Computed values

compound  case  functional  SiH2F height at 148.3 fs relative to its initial position [Å]
H/Si(110) (initially one H atop each surface Si) with 3.2 × 10¹⁴ cm⁻² of added HF  recoil ejection of SiH2F from the surface, single 5.3 eV recoil event, entire SiH2F fragment knocked perpendicularly away from the surface, initially held by 1 Si–Si bond with its Si atom 0.95 Å lower than the highest atom, lateral cell area 1.25 nm², 0 K  r2SCAN molecular dynamics  3.52